DFT results

According to rev-vdW-DF2, monoclinic titanium disulfide (space group C2/m, monoclinic) has a DOS near E$_{F}$ (about ±0.4 eV) of 0.242 states/eV per atom. At the DFT (PBEsol) level, rhombohedral PbCrF$_{6}$ (space group R$\bar{3}$m, rhombohedral) shows a DOS near E$_{F}$ (about ±0.2 eV) of 0.779 states/eV per atom, a near-E$_{F}$ spin polarization of 100 % and a largest local spin magnetic moment μ$_{spin}$ of 1.922 Bohr magnetons. At the DFT-LDA level, trigonal CsTlHg$_{2}$Sb$_{2}$ (space group P$\bar{3}$m1, trigonal) (remark: doubtful: it includes the strain energy of another functional's geometry) shows a formation energy per atom of -0.19 eV/atom. According to r2SCAN+rVV10, trigonal GeAs$_{4}$STe$_{6}$ (space group P$\bar{3}$m1, trigonal) (+1.5% biaxial strain in the (0001) plane, other dimensions held) has a mean nearest-neighbour distance of 2.846 Å, a minimum first-shell coordination distance d$_{min}$ of Te of 2.828 Å and a maximum distance from Te to its first-shell neighbors of 3.008 Å. According to DFT-LDA, Ti2WAl (space group P4/mmm) has a lowest zone-center optical phonon frequency (negative if imaginary) of 193.4 1/cm. According to DFT (r2SCAN), trigonal Mg$_{2}$HgCdSe$_{4}$ (space group P3m1, trigonal) has a stiffness matrix element C13 of 35.13 GPa, a stiffness matrix element C33 of 80.67 GPa, a stiffness matrix element C44 of 13.46 GPa, a Poisson's ratio ν$_{H}$ in the Hill approximation of 0.359, a longitudinal wave velocity of the polycrystalline aggregate of 3.742 km s⁻¹ and a S-wave velocity of the polycrystalline material of 1.754 km s⁻¹. At the DFT (r2SCAN) level, orthorhombic Hf$_{3}$Si (space group Cmcm, orthorhombic) shows a theoretical VBM–CBM gap of 0.00 eV. At the optB86b-vdW level, monoclinic Pd$_{7}$Sn$_{3}$ (space group C2/m, monoclinic) (+3% biaxial strain in the (001) plane, other dimensions held) shows a DOS near E$_{F}$ (about ±0.2 eV) of 0.439 states/eV per atom.